{"compound": "C12H22CoN4O6", "space_group": "P-1", "method": "r²SCAN+rVV10", "stiffness matrix element C24 [GPa]": 6.3, "stiffness matrix element C25 [GPa]": -4.3, "stiffness matrix element C26 [GPa]": 1.4, "stiffness matrix element C34 [GPa]": -3.7, "stiffness matrix element C35 [GPa]": 3.8, "stiffness matrix element C36 [GPa]": -2.6}
{"compound": "V4Mo3Ru", "space_group": "P4/mmm", "method": "r²SCAN", "stiffness matrix element C11 [GPa]": 376, "stiffness matrix element C12 [GPa]": 223, "stiffness matrix element C13 [GPa]": 146, "stiffness matrix element C33 [GPa]": 455, "stiffness matrix element C44 [GPa]": 76.6, "stiffness matrix element C66 [GPa]": 147}
{"compound": "tantala", "space_group": "Cm", "method": "r²SCAN", "stiffness matrix element C11 [GPa]": 298, "stiffness matrix element C12 [GPa]": 105, "stiffness matrix element C13 [GPa]": 82.1, "stiffness matrix element C22 [GPa]": 253, "stiffness matrix element C23 [GPa]": 66.6, "stiffness matrix element C33 [GPa]": 290}
{"compound": "Ca2PdSi2", "space_group": "C2/m", "method": "r²SCAN", "stiffness matrix element C46 [GPa]": 6.1}
{"compound": "Fe2CrTi3P6O24", "space_group": "P1", "method": "r²SCAN+U", "stiffness matrix element C44 [GPa]": 62.6, "stiffness matrix element C55 [GPa]": 53.2, "stiffness matrix element C66 [GPa]": 57.2, "stiffness matrix element C14 [GPa]": 4.3, "stiffness matrix element C15 [GPa]": -0.5, "stiffness matrix element C16 [GPa]": -3.6}
{"compound": "SrBiO3", "space_group": "P21/c", "method": "r²SCAN", "stiffness matrix element C46 [GPa]": 4.8}
{"compound": "CuNbTe2", "space_group": "P21/m", "method": "r²SCAN", "stiffness matrix element C11 [GPa]": 122, "stiffness matrix element C12 [GPa]": 42.9, "stiffness matrix element C13 [GPa]": 36.2, "stiffness matrix element C22 [GPa]": 111, "stiffness matrix element C23 [GPa]": 57.6, "stiffness matrix element C33 [GPa]": 136}
{"compound": "NiSeO2", "space_group": "Pm", "method": "r²SCAN+U", "stiffness matrix element C44 [GPa]": 17.7, "stiffness matrix element C55 [GPa]": 28.8, "stiffness matrix element C66 [GPa]": 25.6, "stiffness matrix element C15 [GPa]": 15.1, "stiffness matrix element C25 [GPa]": 8.2, "stiffness matrix element C35 [GPa]": 13.8}
{"compound": "AuAg3F12", "space_group": "P-1", "method": "r²SCAN", "stiffness matrix element C44 [GPa]": 8.7, "stiffness matrix element C55 [GPa]": 5.9, "stiffness matrix element C66 [GPa]": 18.6, "stiffness matrix element C14 [GPa]": 1.4, "stiffness matrix element C15 [GPa]": -2.5, "stiffness matrix element C16 [GPa]": 0.3}
{"compound": "ilmenite-type VCuO3", "space_group": "R-3", "method": "r²SCAN", "stiffness matrix element C11 [GPa]": 300, "stiffness matrix element C12 [GPa]": 158, "stiffness matrix element C13 [GPa]": 105, "stiffness matrix element C33 [GPa]": 215, "stiffness matrix element C44 [GPa]": 18.4, "stiffness matrix element C14 [GPa]": 16.1}
{"compound": "rhodium monoarsenide", "space_group": "Pnma", "method": "r²SCAN", "stiffness matrix element C44 [GPa]": 76.6, "stiffness matrix element C55 [GPa]": 81.7, "stiffness matrix element C66 [GPa]": 74.5}
{"compound": "Bi4Mg5Ca", "space_group": "P-3m1", "method": "r²SCAN+rVV10", "stiffness matrix element C11 [GPa]": 73.3, "stiffness matrix element C12 [GPa]": 33.2, "stiffness matrix element C13 [GPa]": 20.9, "stiffness matrix element C33 [GPa]": 74.4, "stiffness matrix element C44 [GPa]": 19.2, "stiffness matrix element C14 [GPa]": -3.0}
{"compound": "Ta4W3Fe", "space_group": "Pmmm", "method": "r²SCAN", "stiffness matrix element C44 [GPa]": 119, "stiffness matrix element C55 [GPa]": 85.2, "stiffness matrix element C66 [GPa]": 87.1}
{"compound": "MnLaSrN4", "space_group": "P2_1/m", "method": "r²SCAN", "stiffness matrix element C11 [GPa]": 129, "stiffness matrix element C12 [GPa]": 46.3, "stiffness matrix element C13 [GPa]": 66.8, "stiffness matrix element C22 [GPa]": 129, "stiffness matrix element C23 [GPa]": 49.1, "stiffness matrix element C33 [GPa]": 105}
{"compound": "Ni2EuSi2", "space_group": "I4/mmm", "method": "r²SCAN", "stiffness matrix element C11 [GPa]": 206, "stiffness matrix element C12 [GPa]": 58.5, "stiffness matrix element C13 [GPa]": 80.5, "stiffness matrix element C33 [GPa]": 169, "stiffness matrix element C44 [GPa]": 81.0, "stiffness matrix element C66 [GPa]": 48.0}
{"compound": "tribarium tungstate", "space_group": "P1", "method": "r²SCAN", "stiffness matrix element C24 [GPa]": -3.2, "stiffness matrix element C25 [GPa]": 3.6, "stiffness matrix element C26 [GPa]": 1.6, "stiffness matrix element C34 [GPa]": -3.9, "stiffness matrix element C35 [GPa]": 3.4, "stiffness matrix element C36 [GPa]": 0.5}
{"compound": "CuBaN", "space_group": "C2/c", "method": "r²SCAN", "stiffness matrix element C46 [GPa]": -1.5}
{"compound": "IrNiSe4", "space_group": "P2/m", "method": "r²SCAN+rVV10", "stiffness matrix element C44 [GPa]": 41.0, "stiffness matrix element C55 [GPa]": 15.6, "stiffness matrix element C66 [GPa]": 24.2, "stiffness matrix element C15 [GPa]": 5.7, "stiffness matrix element C25 [GPa]": -4.4, "stiffness matrix element C35 [GPa]": 19.7}
{"compound": "Ga2La3Ge3", "space_group": "Cmcm", "method": "r²SCAN", "stiffness matrix element C44 [GPa]": 42.4, "stiffness matrix element C55 [GPa]": 48.9, "stiffness matrix element C66 [GPa]": 46.5}
{"compound": "BaAg9Zn3", "space_group": "C2/m", "method": "r²SCAN", "stiffness matrix element C11 [GPa]": 128, "stiffness matrix element C12 [GPa]": 55.6, "stiffness matrix element C13 [GPa]": 61.5, "stiffness matrix element C22 [GPa]": 96.8, "stiffness matrix element C23 [GPa]": 66.5, "stiffness matrix element C33 [GPa]": 104}
{"compound": "BVO", "space_group": "Pnna", "method": "r²SCAN", "remark": "elastically unstable", "stiffness matrix element C11 [GPa]": 104, "stiffness matrix element C12 [GPa]": 44.5, "stiffness matrix element C13 [GPa]": 31.8, "stiffness matrix element C22 [GPa]": 168, "stiffness matrix element C23 [GPa]": 79.8, "stiffness matrix element C33 [GPa]": 115}
{"compound": "CaMg4Rh", "space_group": "Pmma", "method": "r²SCAN", "stiffness matrix element C44 [GPa]": 29.1, "stiffness matrix element C55 [GPa]": 23.2, "stiffness matrix element C66 [GPa]": 34.5}
{"compound": "Al3DyC3", "space_group": "P6_3/mmc", "method": "r²SCAN", "stiffness matrix element C11 [GPa]": 368, "stiffness matrix element C12 [GPa]": 84.1, "stiffness matrix element C13 [GPa]": 70.3, "stiffness matrix element C33 [GPa]": 340, "stiffness matrix element C44 [GPa]": 158}
{"compound": "stetindite (cerium(IV) silicate)", "method": "r²SCAN", "stiffness matrix element C11 [GPa]": 290, "stiffness matrix element C12 [GPa]": 50.9, "stiffness matrix element C13 [GPa]": 124, "stiffness matrix element C33 [GPa]": 372, "stiffness matrix element C44 [GPa]": 65.9, "stiffness matrix element C66 [GPa]": 19.5}